Calculated properties

According to r²SCAN+rVV10, a top Hf atom (originally bonded to 6 F) carrying 4 OiPr (the surface has 4 F fewer) on HfF4(100) (1.52 nm² surface cell) (remark: a state may be metastable) has a net Bader charge on the Hf atom of 2.71 e, a total ligand charge by Bader partitioning of -2.36 e, a Hf atom outward displacement of 1.74 Å, a d_min(Hf–surface) of 2.21 Å and a number of surface bonds retained by the Hf atom of 2.
According to r²SCAN, Hf on Nb's site in ferroelectric LiNbO3 [R3c] (remark: this charge state isn't settled) has a QTAIM charge of the Hf atom with the defect in the +3 charge state of 2.67 e.